Simulation summary

Crystal  System  Theory  Remark  Result
an O vacancy in amorphous In-Ga-Zn oxide (In:Ga:Zn = 5:1:6)  162-atom sample no. 7, Fermi level at the conduction band minimum, against ½O2  HSE06  a learned potential made the glass; not checked against measurements; the highest saddle's energy is only estimated; corrected for the glass's own relaxation  sum of the lowest formation energy and the long-range migration barrier, charge +2 2.64 eV
low-density amorphous InGaZnO₄ (5.53 g/cm³) with an O vacancy  N = 168 atoms, sample 6, E_F − E_CBM = 0, with respect to ½O₂  HSE06  a learned potential made the glass; not checked against measurements  sum of the lowest formation energy and the long-range migration barrier, charge +2 3.73 eV
interstitial H in amorphous In-Ga-Zn oxide (In:Ga:Zn = 4:2:3)  168-atom sample no. 2, Fermi level at the conduction band minimum, against ½H2  HSE06 (relaxed in HSE06)  a learned potential made the glass; the activation energy is too high, to judge by measurements  sum of the lowest formation energy and the long-range migration barrier, charge +1 0.12 eV
an O vacancy in amorphous In-Ga-Zn oxide (In:Ga:Zn = 3:2:1)  174-atom sample no. 5, Fermi level at the conduction band minimum, against ½O2  r²SCAN  a learned potential made the glass; not checked against measurements  sum of the lowest formation energy and the long-range migration barrier, charge +2 3.31 eV
an O vacancy in amorphous In-Ga-Zn oxide (In:Ga:Zn = 2:1:1)  171-atom sample no. 3, Fermi level at the conduction band minimum, against ½O2  HSE06 (relaxed in HSE06)  a learned potential made the glass; not checked against measurements; the highest saddle's energy is only estimated  sum of the lowest formation energy and the long-range migration barrier, charge +2 3.19 eV
an O vacancy in amorphous Ga-Zn oxide (Ga:Zn = 1:2)  156-atom sample no. 1, Fermi level at the conduction band minimum, against ½O2  HSE06 (relaxed in HSE06)  a learned potential made the glass; not checked against measurements  sum of the lowest formation energy and the long-range migration barrier, charge +2 4.52 eV
interstitial H in amorphous In-Ga-O with an In/Ga atomic ratio of 3/1  N = 180 atoms, sample 3, E_F − E_CBM = 0, with respect to ½H₂  HISS  a learned potential made the glass; the activation energy is too high, to judge by measurements  sum of the lowest formation energy and the long-range migration barrier, charge +1 0.39 eV
O vacancy in amorphous Ga–Zn–O with a cation ratio Ga:Zn of 1:1  N = 162 atoms, sample 5, E_F − E_CBM = 0, with respect to ½O₂  HISS  a learned potential made the glass; not checked against measurements; the highest saddle's energy is only estimated; a lower path may be missing  sum of the lowest formation energy and the long-range migration barrier, charge +2 6.15 eV
H at an interstitial site in amorphous In-Ga-Zn oxide (In:Ga:Zn = 1:2:1 at. ratio)  N = 171 atoms, sample 1, E_F − E_CBM = 0, with respect to ½H₂  HISS  a learned potential made the glass; the activation energy is too high, to judge by measurements  sum of the lowest formation energy and the long-range migration barrier, charge +1 0.86 eV
H at an interstitial site in amorphous In-Ga-Zn oxide (In:Ga:Zn = 1:3:2 at. ratio)  N = 168 atoms, sample 3, E_F − E_CBM = 0, with respect to ½H₂  r²SCAN  a learned potential made the glass; the activation energy is too high, to judge by measurements  sum of the lowest formation energy and the long-range migration barrier, charge +1 0.53 eV
interstitial H in amorphous In-Zn-O with an In/Zn atomic ratio of 2/1  mean across samples, E_F at CBM, reservoir ½H₂  r²SCAN  a learned potential made the glass; the activation energy is too high, to judge by measurements  sum of the lowest formation energy and the long-range migration barrier, charge +1 -0.35 eV
interstitial H in amorphous In-Ga-O with an In/Ga atomic ratio of 1/2  N = 180 atoms, sample 4, E_F − E_CBM = 0, with respect to ½H₂  DD-PBE0  a learned potential made the glass; the activation energy is too high, to judge by measurements  sum of the lowest formation energy and the long-range migration barrier, charge +1 0.94 eV